Computed values

Formula & Symmetry & Method & Result \\
\hline
Rb2ScInO4 & R-3m & r²SCAN & ρ 5.43 g/cm^3; energy relative to the most stable decomposition products 6 meV per atom; cohesive energy per atom 4.74 eV/atom \\
CsAuH4 & I4/mcm & r2SCAN+rVV10 & formation enthalpy -0.14 eV/atom \\
Sr2Cu2HfS5 & C2/m & HSE & calculated E$_{gap}$ 1.06 eV \\
Sb$_{2}$TeSe$_{2}$ & P$\bar{3}$m1 & HSE & calculated E$_{gap}$ 0.80 eV \\
stibioclaudetite (SbAsO3) & P21/c & HSE06+D3 & net spin moment 0.00 μB per atom \\
Ca$_{2}$CuZn$_{2}$P$_{3}$ & P6$_{3}$/mmc & r2SCAN+rVV10 with independent particles and HSE06's gap & ε$_{∞}$ (IPA) 9.64; spread in the absorption edge across light polarizations 0.49 eV; α at λ = 589 nm 0.38 per μm \\
NaBa2(HF2)F4 & C2/m & r²SCAN & maximum zone-center phonon frequency without the nonanalytic correction 1426 cm⁻¹ \\
potassium dihydrogen vanadate (KVO$_{2}$(OH)$_{2}$) & Fdd2 & GW (G0W0 from r2SCAN) & calculated E$_{gap}$ 6.99 eV \\
CsLaSe2 & R-3m & r2SCAN+rVV10 & ρ 4.99 g/cm^3; energy relative to the most stable decomposition products -126 meV per atom; cohesive energy per atom 4.70 eV/atom \\
β-YDS & C2/m & r²SCAN & formation enthalpy -3.50 eV/atom \\
LiGaO2 & Pna21 & r2SCAN+rVV10 & net spin moment 0.00 μB per atom \\
ZrRuSb & P6$_{3}$mc & r²SCAN & ρ 8.82 g/cm^3; energy relative to the most stable decomposition products 109 meV per atom; cohesive energy per atom 5.44 eV/atom; density of states at the Fermi energy 0.69 per eV per atom \\
TlZnS$_{2}$ & P$\bar{3}$m1 & HSE & calculated min. direct gap 1.71 eV \\
Ba$_{2}$SrI$_{6}$ & Immm & r2SCAN, of the electrons alone & optical birefringence 0.001; refractive index n 1.903 \\
CsTa3Te3 & P21/m & DFT-LDA & ρ 8.71 g/cm^3; density of states at the Fermi energy 0.58 per eV per atom \\
LiTiPtIn & F$\bar{4}$3m & r²SCAN & formation enthalpy -0.75 eV/atom \\